crystal & symmetry & case & theory & remark & result \\
\hline
a-InGaZnO (In:Ga:Zn = 2:1:1) & - & O atom (bonded to 3 In and 1 Ga; 2.75 Å from the defect) at an O vacancy holding one H (charge +1; as H on metal; the missing O was bonded to 1 In and 2 Ga; nearest metals Ga at 1.8 Å, In at 2.0 Å, Ga at 2.7 Å, Zn at 3.2 Å and In at 3.3 Å) & DFT (r2SCAN) & not checked against measurements; a learned potential made the glass; without the cell's charged background, about 0.2 eV higher per unit of positive charge; with the core hole its sign may differ & initial-state O 1s core-level shift (CLS) from the mean O binding energy in the defect-free film 0.51 eV; initial-state O 1s core-level shift (CLS) from the same atom's binding energy in the pristine structure 0.06 eV \\
gaseous Si(OEt)3 & - & name: triethoxosilicon & r2SCAN-D4//ωB97X-D3(BJ) & not checked against measurements & first vertical ionization energy 7.37 eV; adiabatic IP 5.91 eV; vertical first electron affinity 0.36 eV; electron affinity (adiabatic) 1.27 eV; anion vertical detachment energy 2.14 eV \\
step in which adsorbed CHNC(CH3)NC and adsorbed O react to give adsorbed CNC(CH3)NC and adsorbed OH on Ni(111) & - & - & harmonic transition-state theory on optB88-vdW//rev-vdW-DF2 & the same calculation in rev-vdW-DF2 missed its lab check on barriers & log10 of the site-normalized forward rate constant in s⁻¹ at unit coverages, 200 °C 3.7; log10 of the site-normalized forward rate constant in s⁻¹ at unit coverages, 300 °C 5.6; log10 of the site-normalized forward rate constant in s⁻¹ at unit coverages, 400 °C 6.8; log10 of the reverse rate constant in s⁻¹ at 300 °C, per site at unit coverages 0.1 \\
extra Cu atom in organosilicate glass (SiCOH) with one methyl group to each Si & - & q = -1 e, Fermi level in mid-gap, arithmetic mean over the global-minimum sites of the cells & DFT (r2SCAN) & not checked against measurements; the glass is a bond-switching model & insertion energy relative to bulk Cu 3.85 eV; solution energy relative to a free Cu atom -0.05 eV \\
O_i in amorphous InGaZnO4 generated with a cooling rate of 270 K/ps & - & charge -1, with O bonded to Ga at 1.97 Å, In at 2.15 Å, In at 2.16 Å, In at 2.36 Å & DFT (r2SCAN) & a learned potential made the glass & Bader charge q_Bader of that O -1.31 e \\
dangling bond on an N atom bonded to three Ga, near the HfO2–GaN(0001) interface & - & 1.3 Å inside GaN from interface 2, HfO2/GaN on the (000-1) N face & DFT (r2SCAN) & one site in one model; the defect moves or rebonds away from this site; the same calculation in HSE06 failed its lab check on Si and SiC & U_eff = E(q+1) + E(q−1) − 2E(q) at q = 0 0.23 eV \\
a polycrystalline fluorite NiSi2 interconnect line with a 0.5 nm nonconducting liner & - & trench twice as deep as wide, 295 K, diffuse walls, grains as long as the conductor is wide & r2SCAN + a Boltzmann-Landauer line model & not checked against measurements; some of the line model's inputs missed their lab checks; the comparison may favor copper; the grain boundaries' resistance may not be converged & normalized line resistance vs. a Cu line with a 2 nm liner, 10 nm wide trench 3.52; normalized line resistance vs. a Cu line with a 2 nm liner, 20 nm wide trench 5.41; normalized line resistance vs. a Cu line with a 2 nm liner, 50 nm wide trench 6.54 \\
NH3 (one molecule) on hexagonal bilayer SiO2 (free-standing, no defects) & - & - & transition-state theory on HSE06-D3(BJ) on r2SCAN+rVV10 geometries & not checked against measurements; rough, by a factor of ten or more; no tunnelling & base-10 logarithm of the membrane-crossing rate per opening in s⁻¹ from the gas phase at 1 bar and 25 °C -11.7; base-10 logarithm of the membrane-crossing rate per opening in s⁻¹ from the gas phase at 1 bar and 400 °C -2.2 \\
rutile GeO2 & P42/mnm & N on O's site next to a vacancy of O, charge -1, atom: N with 3 Ge at 1.80 to 1.85 Å, part of the defect & PBEsol ΔSCF on r2SCAN geometries & such values missed their lab check & N 1s XPS chemical shift vs. N on the O site (q = -1) 0.36 eV \\
isolated slab with 6 metal-atom layers built from bulk ferroelectric Pca21 HfO2 in the (001) orientation & - & polar direction c, 26 Å² surface cell with 1 H⁺ attached to the negative face and 1 OH⁻ to the positive face & r2SCAN+rVV10 & the same calculation in HSE06 missed its lab check; sensitive to the arrangement of H; the k-mesh can miss a band edge & bulk-referenced IP on the positive side of the polarization 6.93 eV; ionisation energy I from bulk E_v at the surface with negative bound charge 6.82 eV \\
gas-phase reaction HN(CH3)2 + Si(OH)3(Si(OH)3) → SiH(OH)3 + Si(OH)3(N(CH3)2) & - & second reactant: a molecular model of an oxygen vacancy, which is an Si-Si bond; surface modeled: silica & transition-state theory with Eckart tunneling on PW6B95-D3(BJ)//ωB97X-D3(BJ) & not checked against measurements & log10(k_∞/cm³ molecule⁻¹ s⁻¹) at 100 °C -24.5; log10(k_∞/cm³ molecule⁻¹ s⁻¹) at 200 °C -22.7; log10(k_∞/cm³ molecule⁻¹ s⁻¹) at 300 °C -21.5; log10(k_∞/cm³ molecule⁻¹ s⁻¹) at 400 °C -20.7 \\
the transition state of the gas-phase ligand exchange MoCl5 + BH3 → MoHCl4 + BH2Cl & - & doublet path, step 2 of 2 & ωB97X-D3(BJ) & - & d(B–Cl) for the bond formed by the reaction 1.77 Å; Mayer bond order (MBO) of the B–Cl bond created during the reaction 1.13 \\